Simulation summary

Compound & System & Functional & Remark & E$_B$(Zn 2p) − ⟨E$_B$(Zn 2p, defect-free film)⟩ [eV] \\
\hline
amorphous InGaZnO$_4$ quenched at 3 K/ps & Zn atom (neighbours O at 2.03, 2.06, 2.09, 2.10 and 2.18 Å; nearest metal Zn at 2.82 Å), quenched sample no. 8, free of defects & r2SCAN ΔSCF & not checked against measurements; a learned potential made the glass & -0.25 \\